Simulation summary

tetragonal AgK$_2$AsSe$_4$ in I-42m, element: Ag
functional: PBEsol, harmonic
root-mean-square displacement of Ag along one axis at 298 K by PBEsol: 0.228 Å

RbAgSe in P4/nmm, element: Ag
functional: PBEsol, harmonic
root-mean-square displacement of Ag along one axis at 298 K by PBEsol: 0.193 Å